Computed values

* YInGa2Al2Sb6 [Cm]: DFT (PBEsol) (remark: doubtful: the gap is so narrow that the bands may be inverted) hole mass (harmonic mean over directions) 0.106 m_e
* ZnHgMg$_2$O$_4$ [P4mm], applied [110]–[001] shear of +3.6%: PBE+SOC (remark: doubtful) density of states within about 0.2 eV of the Fermi level 0.031 states/eV per atom
* FeCo3PdNi3 [P-4m2]: DFT (PBEsol) density of states within about 0.2 eV of the Fermi level 1.120 states/eV per atom, spin polarisation near the Fermi level -69.48 %, largest spin moment on one atom 2.580 μB
* In$_4$PAsSb$_2$ [R3m], -0.5% biaxial strain parallel to (0001): DFT (PBE) (remark: doubtful) density of states within about 0.2 eV of the Fermi level 0.051 states/eV per atom
* zinc-blende ZnS: DFT (r2SCAN) calculated smallest direct gap 2.570 eV; vs experiment: band gap = 3.6 eV (β, 0 K)
* CoNb$_3$ [Pm$\bar{3}$n]: PET-OMat-S (machine-learned potential) formation energy -0.03 eV per atom
* Cd3SSeTe [P3m1]: DFT (PBEsol) density 5.497 g/cm³, mean distance to the nearest neighbour 2.610 Å, lattice constant a 4.338 Å, lattice constant c 10.67 Å, mean distance from the Cd site to its 4 nearest neighbours 2.665 Å
* ordered Mg$_{0.375}$Zn$_{0.625}$O [Pm], uniaxial strain ε = +1% along [001]: PET-OMAD-S+D3(BJ) (machine-learned potential) energy relative to the unstrained cell 0.344 meV/atom, uniaxial stress, positive in tension 0.990 GPa
* Sn$_2$TiSe$_6$, 2D slab: hybrid DFT (HSE06) (remark: doubtful: the result may owe much to the strain of another method's geometry) calculated smallest direct gap 1.124 eV
* Zr$_2$PbBaO$_6$ [Pmm2]: HSE06@PBE calculated band gap 4.91 eV
* Ga$_2$IrMn [P4/mmm]: DFT (PBE) (remark: doubtful: it includes the strain energy of another functional's geometry) formation energy -0.21 eV per atom
* FeB-type HfSi [Pnma], under uniaxial strain of +2% in the [100] direction, other dimensions fixed: rev-vdW-DF2 density of states within about 0.2 eV of the Fermi level 0.219 states/eV per atom, energy relative to the unstrained cell 5.004 meV/atom, uniaxial stress, positive in tension 4.644 GPa
* CuNi$_2$Co [P4mm]: DFT (PBE) density of states within about 0.2 eV of the Fermi level 1.100 states/eV per atom, mean Fermi velocity 2.587 10⁵ m/s, spin polarisation near the Fermi level -65.87 %, largest spin moment on one atom 1.704 μB
* CoW [Pm$\bar{3}$m]: DFT (PBEsol) density 15.48 g/cm³, mean distance to the nearest neighbour 2.567 Å, lattice constant a 2.964 Å, mean distance from the W site to its 8 nearest neighbours 2.567 Å
* AlInAsP [Pmm2], using the InGaAsP cell parameters: DFT (PBE) (remark: without LO-TO splitting) highest zone-center phonon 378 cm⁻¹
* Ni$_2$MnW$_3$C [Fd$\bar{3}$m]: DFT (PBE) lattice constant a 11.13 Å